{"formula": "BrFe3O6Pb2", "sg": "#2", "xc": "r2SCAN+U", "site magnetic moment (max.) [μB]": 3.97, "μ_0M [T]": 0.00, "magnetic energy difference ΔE = E_other − E_FM (lowest-energy other order) [meV per magnetic atom]": -9}
{"formula": "Ge2LiO6Sc", "sg": "#146", "xc": "HSE06", "theoretical direct band gap [eV]": 6.61}
{"formula": "BrF2Fe", "sg": "#129", "xc": "r2SCAN+U", "theoretical energy gap [eV]": 1.79}
{"formula": "Na2PtIn", "sg": "F-43m", "xc": "r2SCAN", "calculated density [g/cm3]": 7.55, "formation energy ΔE_cp relative to the most competing phases [meV per atom]": 78, "cohesive energy of the solid [eV/atom]": 2.86, "density of states at the Fermi energy [per eV per atom]": 0.41}
{"formula": "CaCd2Pt", "sg": "#63", "xc": "r2SCAN", "V/N [Å^3/atom]": 22.2}
{"formula": "Cu3KNa2Te3", "sg": "#129", "xc": "r2SCAN+rVV10", "formation energy from the elements [eV/atom]": -0.58}
{"formula": "PbSb", "sg": "Fm-3m", "xc": "optB86b-vdW", "magnetic moment [μ_B/atom]": 0.00}
{"formula": "2H-barium manganite", "sg": "#194", "xc": "r2SCAN+U", "magnetic moment [μ_B/atom]": 0.00}
{"formula": "BaFe2Se3", "sg": "#38", "xc": "r2SCAN+rVV10", "magnetic moment [μ_B/atom]": 0.00}
{"formula": "F8MnSb", "sg": "#2", "xc": "r2SCAN+U+rVV10", "formation energy from the elements [eV/atom]": -2.53}
{"formula": "O3Tl2V", "sg": "#107", "xc": "r2SCAN+rVV10", "V/N [Å^3/atom]": 17.2}
{"formula": "MnO4Sb", "sg": "#109", "xc": "r2SCAN+U", "calculated density [g/cm3]": 6.08, "density of states at the Fermi energy [per eV per atom]": 0.024}